DFT results

| Crystal | Case | Method | Remark | Result |
|---|---|---|---|---|
| Hf(cyclo[CCHCHCHCH])CpCl2 adsorbed on Hf/N-terminated HfN(100) | - | optB88-vdW//rev-vdW-DF2 | the same calculation in rev-vdW-DF2 missed its lab check | ΔE_form (ref. Hf(s), CH4(g), HCl(g), H2(g)) 3.09 eV |
| Si transport along the (11-23)/[1-100] symmetric tilt grain boundary in hexagonal close-packed Ru | - | DFT-PBEsol | the same calculation in r2SCAN missed its lab check | activation enthalpy of diffusion in the [1-100] direction, including any defect formation enthalpy 1.76 eV; activation enthalpy of diffusion in the [11-2-2] direction, including any defect formation enthalpy 2.87 eV; change in diffusion activation energy from bulk to boundary (direction of lowest activation energy) -2.86 eV; Ea,gb(min) − Ea,bulk + ΔE_seg -3.92 eV |
| V_O defect in the interface region of a-ZrO2 on a-SiO2 | layer: amorphous SiO2, distance from interface 2: 1.4 Å, bonded atoms: 2 Si + 1 Zr | TASK | one site in one model; the same calculation in HSE06 missed its lab check | spacing of the (q/q−1) and (q+1/q) charge transition levels, U_eff = ε(q/q−1) − ε(q+1/q), at q = +1 -0.65 eV |
| NiCp(NO) adsorbed on Si-terminated NiSi2(111) precovered with 7.8 Cl per nm² | 1.15 nm² cell | RPBE//rev-vdW-DF2 | the same calculation in rev-vdW-DF2 missed its lab check on clean surfaces; an adsorbed state may be short-lived | ΔE_ads (negative for stable adsorption) 0.13 eV |
| second transition state in the aqueous cleavage of the Ti-O bond of Ti(OH)3-OTi(OH)3 (a cluster model of TiO2) by HO2⁻ (keeping its O-O bond) | 3 further explicit waters, etchant at 1 mol/L, a path on which the metal first binds the new group; at this point: H transfer | ωB97M-V/SMD//B3LYP-D4 | - | Wiberg bond order (WBO) of the titanium–oxygen bond to the leaving group 1.21 |
| amorphous oxide with a metal composition of In:Ga:Zn = 2:1:2 | O atom (bonded to 3 In and 1 Zn; 3.40 Å from the defect) at an O vacancy (charge +2; the missing O was bonded to 3 In; nearest metals In at 2.3 Å, In at 2.4 Å, In at 2.5 Å, Zn at 3.2 Å and In at 3.4 Å) | LAK on r²SCAN geometries | such values missed their lab check; a learned potential made the glass; includes a lasting rearrangement of the glass | ¹⁷O QCC (C_Q) -2.90 MHz |
| product complex of the gas-phase ligand exchange Pt(CH3)2(cod) + BCl3 → Pt(CH3)(cod)Cl + BCl2CH3 | singlet; cod: 1,5-cyclooctadiene | ωB97X-D3(BJ) | - | molar entropy at 298 K and 1 bar referenced to the isolated reactants -150.7 J/(mol K); overall charge on the first reactant's atoms by Hirshfeld (stockholder) partitioning 0.29 e |
| theta-alumina | hafnium–magnesium defect pair (Hf_Al–Mg_Al), charge +1, spin 1/2, on the Al site with 6 O at a mean 1.93 Å and the Al site with 6 O at a mean 1.93 Å, about C1 symmetry, nucleus: Hf with 6 O at 1.96 to 2.16 Å, part of the defect, 4.69 Å from the atom with the most spin | DD-PBE0 on HSE06 geometries | HSE06, which gave the structure, may spread the hole too far | N↑ − N↓ in the atom's Voronoi cell 0.000 electrons |